MnPt2Al [P4/mmm] was studied in r²SCAN (remark: not the ground state), where its polycrystalline longitudinal sound velocity equals 4.710 km/s, its polycrystalline shear wave velocity equals 2.464 km/s and its Debye temperature ΘD from the average sound velocity equals 335.5 K.
CaMg3 [P63/mmc] was studied in HSE, where its electronic density of states near the Fermi level (within about 0.4 eV) equals 0.486 states/eV per atom.